Formula & System & Functional & Remark & C_Q(¹⁷O) [MHz] \\
\hline
amorphous InGaZnO4 (cooled at 270 K/ps) & O atom (bonded to 2 Ga and 2 Zn at 1.84 to 2.26 Å), defect-free, quenched sample 8 & HSE06 on r2SCAN geometries & such values missed their lab check; a learned potential made the glass & -3.45 \\